Calculated properties

1. silver hexafluorotantalate (AgTaF₆) [P-31c]: r²SCAN Ag-projected mean phonon frequency 78 cm-1, Ta-projected mean phonon frequency 170 cm-1, F-projected mean phonon frequency 295 cm-1
2. La₆Ni₆P₁₇ [I-43m]: r²SCAN La-projected mean phonon frequency 104 cm-1, Ni-projected mean phonon frequency 208 cm-1, P-projected mean phonon frequency 298 cm-1